Simulation summary

- HfZrGe2O8 (space group I-4): PBE (remark: doubtful: it includes the strain energy of another functional's geometry) excess enthalpy over a mechanical mixture of I41/a HfGeO4 and I41/a ZrGeO4 -0.005 meV atom⁻¹